Computed values

PBEsol predicts that a 2D form of Ge2Si10H3 (outermost H replaced by Cl) has an electron affinity (EA) of 5.1 eV.
r²SCAN gives the (100) surface of CdSbP (C2) (4.4 Å film) an electron affinity (EA) of 3.5 eV.
r²SCAN gives the (100) surface of Cu2SiSSe2 (Cmc21) (film thickness 11.4 Å) an electron affinity (EA) of 3.6 eV.
HSE06 predicts that a (010) film of BeHg4Te5 (about 9 Å thick (on the ordered crystal's own axes), with S for the outermost Te) has an electron affinity (EA) of 4.5 eV.
optB88-vdW gives the (100) surface of AuInTe2 (P21) (film thickness 13.7 Å) an electron affinity (EA) of 4.8 eV.
HSEsol gives the (010) surface of orthorhombic AgInSe2 (film thickness 8.5 Å) an electron affinity (EA) of 4.3 eV.
HSE06+D3 predicts that a 2D form of In2Sb4Te9 (Cm) (1L) (remark: doubtful) has an electron affinity (EA) of 4.5 eV.
r²SCAN predicts that the (001) surface of Ca2NF (Fd-3m) (film thickness 7.4 Å) has an electron affinity (EA) of 1.4 eV.
PBEsol+D3(BJ) predicts that a 2D form of Ca2SCl2 (R-3m) (2 monolayers) has an electron affinity (EA) of 3.4 eV.
HSE06 predicts that the (100) surface of Bi2Se3 (P21/m) (film thickness 21.7 Å) has an electron affinity (EA) of 4.4 eV.
PBEsol predicts that the (100) surface of K2CdSnS4 (I-4) (film thickness 18.1 Å) has an electron affinity (EA) of 4.0 eV.
LDA gives the (100) surface of LaInOSe2 (P4/nmm) (film thickness 6.1 Å) an electron affinity (EA) of 3.7 eV.
MS1 gives the (110) surface of Fr2PdH6 (Fm-3m) (film thickness 6.4 Å) an electron affinity (EA) of 0.9 eV.
LDA gives a 2D form of Ga2Te5 (Cmc21) (2 monolayers) (remark: doubtful) an electron affinity (EA) of 4.0 eV.
PBEsol predicts that the (11-20) surface of CrAlF6 (R-3) (7.4 Å film) has an electron affinity (EA) of 6.5 eV.
PBEsol gives a (100)-oriented slab of PtSiS (approximately 9 Å thick, with O on the outermost S sites) an electron affinity (EA) of 5.0 eV.